Simulation summary

Task: estimate the r²SCAN+SOC result for TaNbPd4 (space group Cmmm).
Answer: DOS near E_F (about ±0.4 eV) 0.536 states/eV per atom

Q: What does HISS give for a (100) slab of Rb2NiS2 (space group Immm, #71) (10.3 Å film)?
A: The calculated band-gap energy is 0.86 eV.

Task: estimate the GGA-PBEsol result for a (001) slab of TiGeO4 (space group P2_1/c, #14) (4.9 Å film).
Answer: E_vac − E_CBM 4.72 eV

Q: What does r²SCAN give for MnRhP (space group Pnma, #62)?
A: The min. optical phonon freq. at Γ (imag. as negative) is 92.10 cm⁻¹.

Task: estimate the MACE-MPA-0 (machine-learned potential) result for a neutral O interstitial in Ta8Nb (space group I4/mmm) (27-atom cell, Nb-rich).
Answer: defect formation energy -2.80 eV

Task: estimate the GGA-PBEsol result for the (110) surface of Sc5Ru4Rh (space group P4/mmm) (9.0 Å film).
Answer: E_surf 2.06 J m⁻²

Task: estimate the MACE-MPA-0 (machine-learned potential) result for a neutral helium interstitial in ScHfIrCo (space group F-43m, #216) (32-atom cell, from the pure elements).
Answer: defect formation energy 0.59 eV

Task: estimate the DD-r²SCANH result for KTlCl2 (space group R-3m, #166).
Answer: calculated largest gap near E_F 6.202 eV and calculated gap between the highest occupied and lowest unoccupied levels 6.202 eV

Q: What does HSE12 give for Hf2GaN (space group P63/mmc)?
A: The DOS near E_F (about ±0.2 eV) is 0.240 states/eV per atom.

Q: What does r²SCAN give for a (110) slab of Sc5PtNi4 (space group P4/mmm, #123) (8.9 Å film)?
A: The nearest-neighbor distance averaged over all atoms is 2.592 angstrom, the film thickness (nucleus to nucleus) is 7.007 angstrom and the smallest interatomic separation is 2.501 angstrom.

Q: What does r²SCAN+D3(BJ) give for oxygen-site arsenic (site 1 of 4) in TaVO5 (space group Pnma, #62) (1 in 20) (remark: doubtful)?
A: The cell spin magnetic moment is 0.500 μB and the maximum local spin moment is 0.232 μB.

Task: estimate the vdW-DF-cx result for Nb2W2Mo3 (space group C2/m, #12).
Answer: DOS near E_F (about ±0.2 eV) 0.505 states/eV per atom

Q: What does r²SCAN give for Y2AuZn (space group Fm-3m)?
A: The DOS near E_F (about ±0.4 eV) is 0.617 states/eV per atom.

Task: estimate the GGA-PBEsol result for a neutral vacant gallium site (site 1 of 4) in GeGa4Se7 (space group Pc, #7) (48-atom cell, from the pure elements) (remark: doubtful).
Answer: defect formation energy 2.88 eV

Task: estimate the HSE result for TaRh4Al5 (space group P4/mmm).
Answer: DOS near E_F (about ±0.2 eV) 0.234 states/eV per atom

Task: estimate the RPA@r²SCAN result for ScGa3N4 (space group P-43m, #215).
Answer: ScN–GaN mixing energy (F-43m endmembers as reference) 77.28 meV per atom

Q: What does DFT-LDA give for magnesium-site lithium (site 2 of 4) in Mg6CuGa (space group Amm2, #38) (1 in 24) (remark: doubtful: it includes the strain energy of another functional's geometry)?
A: The energy of substitution is -0.28 eV.

Task: estimate the r²SCAN result for titanium-site aluminum in A15 Ti3Ir (space group Pm-3n, #223) (1 in 24).
Answer: energy of substitution -0.45 eV

Task: estimate the GGA-PBEsol result for a neutral vacant zirconium site in ZrCu2Zn (space group Fm-3m, #225) (32-atom cell).
Answer: DOS near E_F (about ±0.4 eV) 0.506 states/eV per atom

Q: What does DFT-LDA give for iron-site lead (next to 4 Fe and 4 Si) in gupeiite (Fe3Si) (1 in 24) (remark: doubtful: it includes the strain energy of another functional's geometry)?
A: The energy of substitution is 5.73 eV.

Q: What does MACE-MPA-0 (machine-learned potential) give for a neutral tin-on-nickel antisite (next to 6 Sn and 3 Y) in YNiSn (space group P31m, #157) (27-atom cell, from the pure elements)?
A: The defect formation energy is 2.02 eV.

Q: What does HISS+SOC give for a (010) slab of InGa3AlSb5 (space group Cm, #8) (8.8 Å film)?
A: The calculated band-gap energy is 1.30 eV.

Q: What does GGA-PBEsol give for a (100) slab of CuSn2 (space group Pnma, #62) (8.0 Å film) (remark: doubtful)?
A: The WF is 4.21 eV.

Q: What does r²SCAN give for a (11-20) slab of CaNbB4 (space group P6/mmm, #191) (9.3 Å film)?
A: The E_surf is 2.53 J m⁻².